Computed values

[r2SCAN] Ti2Si3 (Fmmm): mean interband ε2 from 800 to 2500 nm = 39
[r2SCAN] IrSnAs (P21/c): mean interband ε2 from 800 to 2500 nm = 30
[r2SCAN] CaGa4O7 (C2/c): elastic constant (C11) = 155 GPa, elastic constant (C12) = 87.6 GPa, elastic constant (C13) = 79.3 GPa, elastic constant (C22) = 183 GPa, elastic constant (C23) = 78.4 GPa, elastic constant (C33) = 200 GPa
[r2SCAN] Na2CeAg2S4 (C2/m): volume = 22.4 Å³ per atom
[r2SCAN] Mg4PdAu5 (P4/mmm): states at the Fermi level per eV per atom of its element (Pd 4d) = 0.35, states at the Fermi level per eV per atom of its element (Au 5d) = 0.055
[HSE06] Cs2RbVF6 (R-3m): sizes of the largest moments within atomic spheres (V) = 1.55 μB
[r2SCAN] CaLaY (P4/nmm): plasma frequency = 1.92 eV, rms Fermi velocity = 2.24 ×10⁵ m/s, resistivity times mean free path = 32.1 ×10⁻¹⁶ Ω m², lowest plasma frequency = 1.58 eV, highest plasma frequency = 2.07 eV, resistivity times mean free path along best axis = 27.7 ×10⁻¹⁶ Ω m²
[r2SCAN] Ta6MoPt (I4/mmm): states at Fermi level with spin-orbit coupling = 0.56 per eV per atom